We ran DFT-r2SCAN on Ta3Nb3In2 (I4mm) and found that its lattice parameter a is 4.850 Å, its c-axis length is 12.77 Å, its crystallographic density Dx is 11.62 g/cm3 and its mean distance to the closest neighbouring atom is 2.870 Å. We ran DFT-HSE06 on CsGeTaS5 (P-1) (at 1 GPa) and found that its calculated band gap is 1.70 eV. As measured, CsGeTaS5 (triclinic) at ambient pressure has a band gap of 1.99 eV. When Ga3AlPAs3 (Pmm2) is calculated with DFT-HSE06, the lattice parameter a is 3.975 Å, the lattice constant b is 7.950 Å, the c-axis length is 5.620 Å, the crystallographic density Dx is 4.599 g/cm3, the mean distance to the closest neighbouring atom is 2.415 Å and the smallest first-neighbour distance of gallium is 2.382 Å. We ran DFT-r2SCAN on Cd4SnSe5 (I4/mmm) (+1.5% uniaxial strain along [110]) and found that its strain averaged over the two transverse directions is -0.384 %.